crystal, symmetry, case, theory, result
La5Sb3Br, P63/mcm, "neutral Sb vacancy, 36-atom cell", r²SCAN, mean outward shift of the defect site's first shell of neighbours 0.046 Å; largest shift of a host atom 0.127 Å
Ga3P2As, P3m1, "neutral antisite arsenic on the gallium sublattice (site 4 of 6), 48-atom cell", r²SCAN, mean outward shift of the defect site's first shell of neighbours 0.123 Å; largest shift of a host atom 0.136 Å
Ti2PtNiGe2, Pm, "neutral platinum vacancy (site 2 of 4), 48-atom cell", r²SCAN, mean outward shift of the defect site's first shell of neighbours -0.156 Å; largest shift of a host atom 0.254 Å
Mo2Rh5Co, Amm2, "neutral molybdenum vacancy (site 2 of 2), 32-atom cell", r²SCAN, mean outward shift of the defect site's first shell of neighbours -0.005 Å; largest shift of a host atom 0.046 Å
Ta4Pt, I4/m, "neutral Pt vacancy, 25-atom cell", r²SCAN, mean outward shift of the defect site's first shell of neighbours -0.023 Å; largest shift of a host atom 0.065 Å
TbCuSi, P63/mmc, "neutral terbium vacancy, 24-atom cell", GGA-PBEsol, mean outward shift of the defect site's first shell of neighbours -0.026 Å; largest shift of a host atom 0.060 Å
Rb2ThCl2I4, C2/m, "neutral thorium vacancy, 36-atom cell", HSE, mean outward shift of the defect site's first shell of neighbours -2.544 Å; largest shift of a host atom 3.270 Å
LaTiAlGe2, I-4m2, "neutral antisite aluminum on the lanthanum sublattice, 25-atom cell", r²SCAN, mean outward shift of the defect site's first shell of neighbours 0.042 Å; largest shift of a host atom 0.144 Å
BaLaAl2Ge2, P-3m1, "neutral aluminum vacancy, 54-atom cell", r²SCAN, mean outward shift of the defect site's first shell of neighbours -0.083 Å
Fe4Co3Ni, Pmmm, "neutral Fe vacancy (next to 6 Co and 2 Ni), 32-atom cell", r²SCAN, mean outward shift of the defect site's first shell of neighbours -0.014 Å; largest shift of a host atom 0.087 Å
Co6BSi2, P-62m, "neutral Si vacancy, 27-atom cell", r²SCAN, mean outward shift of the defect site's first shell of neighbours -0.048 Å; largest shift of a host atom 0.138 Å
Ga4PAs2Sb, Amm2, "neutral arsenic vacancy, 32-atom cell", r²SCAN, mean outward shift of the defect site's first shell of neighbours -0.197 Å; largest shift of a host atom 1.035 Å
Hf5CuSb3, P63/mcm, "neutral hafnium vacancy (7-fold site), 36-atom cell", r²SCAN, mean outward shift of the defect site's first shell of neighbours -0.154 Å; largest shift of a host atom 0.281 Å
Li2Cd2PSb, R3m, "neutral antisite lithium on the cadmium sublattice (next to 6 Li, 3 P and 1 Sb), 24-atom cell", r²SCAN, mean outward shift of the defect site's first shell of neighbours -0.057 Å; largest shift of a host atom 0.103 Å
Zr3RuRh2, P4/mmm, "neutral Zr vacancy (next to 8 Rh), 24-atom cell", r²SCAN, mean outward shift of the defect site's first shell of neighbours 0.058 Å; largest shift of a host atom 0.193 Å
In2Ga2PSb3, Cm, "neutral P-on-Sb antisite (site 6 of 6), 48-atom cell", r²SCAN, mean outward shift of the defect site's first shell of neighbours -0.204 Å; largest shift of a host atom 0.248 Å
TaRu3, P63/mmc, "neutral Ru vacancy, 24-atom cell", r²SCAN, mean outward shift of the defect site's first shell of neighbours -0.026 Å; largest shift of a host atom 0.134 Å
WSSe, Pmma, "neutral selenium vacancy, 24-atom cell", r²SCAN+D3(BJ), mean outward shift of the defect site's first shell of neighbours -0.067 Å; largest shift of a host atom 0.088 Å
Ni5Ge3, P63/mcm, "neutral nickel vacancy (5-fold site), 32-atom cell", r²SCAN, mean outward shift of the defect site's first shell of neighbours -0.075 Å; largest shift of a host atom 0.187 Å
Ag4GeSb3Te8, R-3m, "neutral Ag vacancy (site 1 of 2), 32-atom cell", r²SCAN, mean outward shift of the defect site's first shell of neighbours 0.079 Å; largest shift of a host atom 0.079 Å
In7AlN8, P3m1, "neutral indium vacancy (site 3 of 7), 48-atom cell", r²SCAN, mean outward shift of the defect site's first shell of neighbours 0.222 Å; largest shift of a host atom 0.239 Å
Pd8Ga2Ge, Immm, "neutral palladium vacancy (next to 2 Ga, 2 Ge and 7 Pd), 33-atom cell", r²SCAN, mean outward shift of the defect site's first shell of neighbours -0.074 Å; largest shift of a host atom 0.442 Å
Sc5Pt4Ga, P4/mmm, "neutral Sc-on-Pt antisite (site 2 of 2), 40-atom cell", r²SCAN, mean outward shift of the defect site's first shell of neighbours 0.136 Å; largest shift of a host atom 0.424 Å
TiNi2Ga, P4/mmm, "neutral antisite nickel on the titanium sublattice, 32-atom cell", r²SCAN, mean outward shift of the defect site's first shell of neighbours -0.003 Å; largest shift of a host atom 0.131 Å